First-principles data

When bcc Mo bicrystal with an asymmetric Σ17 61.9° boundary, (1 -5 5)/(-7 -1 1), containing interstitial C (site ranked 41 of 64 from the most stable by a learned potential, 0.71 solute atoms per nm²) is calculated with r²SCAN (remark: not checked against measurements; may depend on the cell's size), the energy of segregation from the most favorable bulk Mo site (negative for exothermic segregation) is -0.67 eV.